DFT results

According to GGA-PBEsol, CrSeO4 [No. 15] has a density of 3.494 g/cm³, a mean distance to the nearest neighbour of 1.731 Å, a lattice constant a of 8.147 Å, a lattice constant b of 5.889 Å, a lattice constant c of 7.777 Å and a β of the conventional cell of 96.61 °.
At the GGA-PBE level, Ti2CuAl [No. 47] shows a density of 5.061 g/cm³, a mean distance to the nearest neighbour of 2.659 Å, a lattice constant a of 2.908 Å, a lattice constant b of 3.914 Å, a lattice constant c of 5.368 Å and a mean distance from the Ti site to its 12 nearest neighbours of 2.788 Å.
According to GGA-PBEsol, GeZrO4 [No. 115] has a density of 5.976 g/cm³, a mean distance to the nearest neighbour of 1.951 Å, a lattice constant a of 3.434 Å, a lattice constant c of 5.369 Å and a mean distance from the Ge site to its 4 nearest neighbours of 1.919 Å.
According to GGA-PBE, SnPb5Si2 [No. 156] has a density of 6.915 g/cm³, a mean distance to the nearest neighbour of 2.754 Å, a lattice constant a of 4.655 Å, a lattice constant c of 15.50 Å and a mean distance from the Pb site to its 4 nearest neighbours of 2.940 Å.